Compound, Symmetry, Case, Method, Remark, Mean atomic volume [Å3/atom]
triclinic Sn3Pb3SeSTe4, "P1, no. 1", 2 + 2 superlattice, HSE06, -, 32
Hf2ZrTiSi4, Pm, -, r²SCAN, -, 17
rhombohedral CoPdNi2, "R-3m, no. 166", -, HSE06, doubtful: the cell isn't fully relaxed, 12
trigonal Au2In2Sn, "P3m1, no. 156", -, SevenNet-l3i5 (machine-learned potential), -, 25
Sr4RhAu, P4/mmm, 1 + 1 superlattice, WC, -, 32
trigonal BaSrNi2S6, "P-3m1, no. 164", 2 + 2 superlattice, HSE06, -, 21
orthorhombic VPdPt, "Pmmn, no. 59", 2 + 2 superlattice, r²SCAN, -, 14
monoclinic BaC2, "C2/m, no. 12", -, LDA, -, 22
rhombohedral TaNbS4, "R3m, no. 160", 1 + 1 superlattice, LDA, -, 18
tetragonal Pd2AlGa, "P4/mmm, no. 123", 3 + 3 superlattice, r²SCAN, -, 14
Zr2TeSe, Pmc21, -, MACE-MPA-0 (machine-learned potential), -, 23
orthorhombic WPt2Co, "Ama2, no. 40", -, r²SCAN, -, 14
monoclinic MgCdTeSe, "Cm, no. 8", 2 + 2 superlattice, PBEsol, -, 24
MnAl2Ga, P63/mmc, -, PBEsol, -, 14
TaNb3Co2Ni2, Cm, 2 + 2 superlattice, PBEsol, -, 14
hexagonal NiMoAs2, "P63/mmc, no. 194", -, r²SCAN, -, 15
tetragonal MoW, "P4/nmm, no. 129", 2 + 2 superlattice, EAM (force field), -, 16
monoclinic VMoB3, "C2/m, no. 12", 2 + 2 superlattice, SOGGA, -, 9
CdPbP2, I-42d, -, r²SCAN, -, 27
orthorhombic TaNbN2, "Pmm2, no. 25", 1 + 1 superlattice, r²SCAN, -, 11
orthorhombic InGa2AsPSb, "Pmn21, no. 31", 2 + 2 superlattice, PBEsol, -, 25
hexagonal TiNb, "P-6m2, no. 187", 1 + 1 superlattice, PBEsol, -, 17
orthorhombic Ba2CuO3, "Immm, no. 71", -, MACE-MPA-0 (machine-learned potential), -, 18
tetragonal U2AsPS2, "P4/nmm, no. 129", 2 + 2 superlattice, PET-OMat-S (machine-learned potential), -, 19